Computed values

Ti2FeO6 [P4_2/mnm] / r2SCAN+U / largest local moment: 3.39 μ_B / magnetic polarization J: 0.00 T / energy advantage of parallel spin alignment over the best alternative arrangement: -6.3 meV per magnetic atom